First-principles data

[r²SCAN] La2AlGe (Amm2): average vacancy-set energy = 1.94 eV
[r²SCAN] Pd7 Rh1 (#166): average vacancy-set energy = 1.23 eV
[r²SCAN] Ge2 Mn1 (#140): average vacancy-set energy = 0.94 eV
[r²SCAN] U2Co3Al9 (Cmcm): average vacancy-set energy = 1.80 eV
[r²SCAN] Fe2 Zn3 (#139): average vacancy-set energy = 0.66 eV
[r²SCAN] SrAg9Zn2 (I41/amd): average vacancy-set energy = 0.81 eV
[r²SCAN] rocksalt ThGe: average vacancy-set energy = 3.58 eV
[r²SCAN] YNi4Ge2 (P42/mnm): average vacancy-set energy = 1.42 eV
[r²SCAN] Co2 Dy2 Fe1 (#71): average vacancy-set energy = 1.70 eV
[r²SCAN] Mn2Co3Al (Cmmm): average vacancy-set energy = 1.70 eV
[r²SCAN] Fe2 Re3 Si3 (#193): average vacancy-set energy = 1.61 eV
[r²SCAN] Nb1 Si1 Y1 (#129): average vacancy-set energy = 2.84 eV
[r2SCAN+rVV10] Ba2SrIr (Immm): average vacancy-set energy = 1.58 eV
[r²SCAN] Mn1 Mo1 Zr1 (#74): average vacancy-set energy = 3.17 eV
[r²SCAN] Al1 Mn6 Si1 (#123): average vacancy-set energy = 1.68 eV
[r²SCAN] Fe1 Ir8 (#139): average vacancy-set energy = 1.72 eV
[r²SCAN] A15 Nb₃Ga: average vacancy-set energy = 1.71 eV
[r²SCAN] Ca1 Ge4 Ni6 (#187): average vacancy-set energy = 1.15 eV
[r2SCAN+rVV10] Bi1 Pd2 Rh1 (#51): average vacancy-set energy = 0.56 eV
[r²SCAN] Mg1 Pd8 Zn2 (#12): average vacancy-set energy = 1.13 eV
[r²SCAN] Cu1 Nb1 Pt2 (#59): average vacancy-set energy = 1.62 eV
[r²SCAN] Fe1 Mn5 (#65): average vacancy-set energy = 1.60 eV
[r²SCAN] Al3 Cu2 Er3 Ni1 (#189): average vacancy-set energy = 1.70 eV
[GGA-PBEsol] Ge4 Sc5 (#62): average vacancy-set energy = 1.52 eV